rhombohedral CaSc2ZrO6 (R3) by hybrid DFT (HSE06) → calculated band gap Eg 6.22 eV
Cs2GaBi (C2/c) by DFT (PBE) → mean atomic volume 49.3 Å³ per atom
monoclinic Nb2SiTe4 (P21/c) by hybrid DFT (HSE06) → calculated Eg (direct) 0.67 eV
Cr2GeO5 (C2/c) by r²SCAN+U → mean atomic volume 9.8 Å³ per atom
hexagonal Li2AgP (P63/mmc) by DFT (r2SCAN) → density 4.08 g/cc, energy relative to competing phases 5 meV per atom, atomization energy per atom 2.90 eV/atom, total DOS at the Fermi energy 0.06 per eV per atom
trigonal CaAgI3 (P-3m1) by DFT (r2SCAN) → ΔHf -1.24 eV/atom
tetragonal Li2GeTcO5 (P4/nmm) by r²SCAN+rVV10 → maximum on-site magnetic moment 1.48 μB, magnetisation μ0M 0.00 T, energy gain of the FM state over the most stable alternative spin configuration -194 meV per magnetic atom
trigonal Li3Sc3C2Cl4 (P-3m1) by DFT (r2SCAN) → bulk modulus B 69 GPa
monoclinic HfMoI2Br5 (Pc) by r²SCAN+U+rVV10 → magnetic moment 0.00 μB per atom
tetragonal SrCd2Si2 (I4/mmm) by DFT (r2SCAN) → mean atomic volume 22.5 Å³ per atom
orthorhombic TlOF (Cmcm) by r²SCAN+rVV10 → ΔHf -1.27 eV/atom
orthorhombic NaUO2Cl2 (Amm2) by DFT (r2SCAN) → maximum on-site magnetic moment 0.90 μB, magnetisation μ0M 0.00 T, energy gain of the FM state over the most stable alternative spin configuration -16 meV per magnetic atom
GdAuSn (P63mc) by DFT (r2SCAN) → FM stabilisation energy with both spin configurations on a common structure -15.3 meV per magnetic atom, Δ(E_AFM − EFM) per +1% volumetric strain 0.13 meV per magnetic atom, volume expansion with ferromagnetically aligned spins relative to antiferromagnetically aligned spins 0.04 %, ferromagnetic moment size normalised to that in the antiparallel configuration 1.00
rhombohedral PbGeTe2 (R3m) by DFT (r2SCAN) → mean atomic volume 31.3 Å³ per atom
trigonal Hf2(CN2)N2 (P-3m1) by r²SCAN+rVV10 → elastic shear modulus 26 GPa, modulus of elasticity 75 GPa
cubic Ir2P (Fm-3m) by DFT (PBE) → magnetic moment 0.00 μB per atom
CuSiO3 (C2/c) by rev-vdW-DF2 → maximum on-site magnetic moment 0.54 μB, magnetisation μ0M 0.00 T, energy gain of the FM state over the most stable alternative spin configuration -52 meV per magnetic atom
rhombohedral Cm6WO12 (R-3) by DFT (r2SCAN) → mean atomic volume 14.8 Å³ per atom
hexagonal Zr5Sn3Ge (P63/mcm) by DFT (PBE) → mean atomic volume 21.6 Å³ per atom
triclinic MnCrI5 (P-1) by r²SCAN+U+rVV10 → magnetic moment 1.14 μB per atom
trigonal SrMn(PO4)2 (P-3) by r²SCAN+U → ΔHf -2.60 eV/atom
AgAlS2 (Cmmm) by hybrid DFT (HSE06) → calculated band gap Eg 2.70 eV [measured: AgAlS2 (chalcopyrite, I-42d): band gap 3.13 eV]
orthorhombic Fe2OCl4 (Cmc21), transition: Néel by r²SCAN+U+rVV10 fit to orders, Monte Carlo → Néel temperature from energy mapping 34 K
Nb5Ga3 (I4/mcm), double counting: fixed, kelvin: 600 by PBEsol+DMFT at 600 K with a fixed double counting, paramagnetic → PM-state E_gap (DMFT) 0.0 eV, m*/m_DFT from DMFT 1.1, linear specific-heat coefficient γ (DMFT, per f.u.) 12.6 mJ/(mol K²), DMFT long-time local moment along one axis in the paramagnetic state, maximum over sites 0.1 μB, largest equal-time local moment ⟨m_z²⟩^(1/2) from dynamical mean-field theory (DMFT) 1.74 μB [measured: Nb5Ga3 (tetragonal, I4/mcm): band gap 0 eV (a metal, no gap)]
tetragonal LuVGe (I4/mmm) by DFT (r2SCAN) → density 9.03 g/cc, atomization energy per atom 4.89 eV/atom, total DOS at the Fermi energy 0.707 per eV per atom
tetragonal Cu2B3S2 (I4/m) by DFT (PBE) → magnetic moment 0.00 μB per atom
hexagonal U5CS3 (P63/mcm) by DFT (r2SCAN) (remark: the crystal is unstable) → −ΔE for reaction with Fe(s) 0.21 eV/atom
1201-type TlSr2CoO5 (P4/mmm) by DFT (r2SCAN) → mean atomic volume 13.5 Å³ per atom
trigonal BaHg2As2 (P-3m1) by DFT (r2SCAN) → density 8.16 g/cc, energy relative to competing phases 37 meV per atom, atomization energy per atom 2.30 eV/atom, total DOS at the Fermi energy 0.08 per eV per atom
monoclinic Fe2ON (Cm) by r²SCAN+rVV10 → ΔHf -0.75 eV/atom
trigonal KTaCl6 (P312) by DFT (r2SCAN) → density 2.79 g/cc, energy relative to competing phases 24 meV per atom, atomization energy per atom 3.85 eV/atom
tetragonal EuOs4B4 (P42/nmc) by DFT (PBE) → elastic shear modulus 87 GPa, modulus of elasticity 233 GPa